Calculated properties

HSE06 hybrid DFT gives tetragonal Al₄NP₂Bi (P4̄m2) an elastic constant C33 of 112.6 GPa, an elastic constant C44 of 48.48 GPa, a ν (Hill average) of 0.288, an aggregate compressional wave velocity VP of 5.957 km s⁻¹, an aggregate shear-wave velocity VS of 3.252 km s⁻¹ and a Debye temperature from elastic constants of 401.9 K.

GGA-PBEsol predicts that rhombohedral barium titanate (P = 4 GPa) has an elastic constant C33 of 304.3 GPa, an elastic constant C44 of 62.50 GPa, a ν (Hill average) of 0.281, an aggregate compressional wave velocity VP of 6.465 km s⁻¹, an aggregate shear-wave velocity VS of 3.568 km s⁻¹ and a Debye temperature from elastic constants of 512.3 K. As measured, BaTiO3 (P4mm) at ambient pressure has a Poisson's ratio of 0.34 (296 K), a longitudinal speed of sound of 5.64 km/s and a transverse speed of sound of 3160 m/s (298 K, poled ceramic, constant D).